First-principles data

Zr-Fe-Pd compound Zr4FePd [P4/mcc, #124]
functional: r²SCAN
remark: elastically unstable
ρ: 7.46 g/cm3

calcium iridium oxide (Ca2IrO4) [Cmmm, #65]
functional: r²SCAN
ρ: 5.58 g/cm3

Fe-Al compound Fe5Al3 [Im-3m, #229]
functional: r²SCAN
remark: elastically unstable
ρ: 5.99 g/cm3

copper gallium oxide (CuGaO2) [I-42d, #122]
functional: r²SCAN
ρ: 5.85 g/cm3
observed: CuGaO2 (R-3m): density = 6.034 g/cm³ (X-ray)

Ca-Pd-Au compound Ca8Pd2Au [Cm, #8]
functional: r²SCAN
ρ: 3.50 g/cm3

IrMn2RuSi2Ti2 [P-4m2, #115]
functional: r²SCAN
ρ: 9.11 g/cm3

uranium aluminum carbide (U2Al3C4) [P63/mmc, #194]
functional: r²SCAN
ρ: 8.43 g/cm3

strontium lanthanum cobalt oxide (Sr4LaCo5O15) [C2, #5]
functional: r²SCAN+U
ρ: 5.94 g/cm3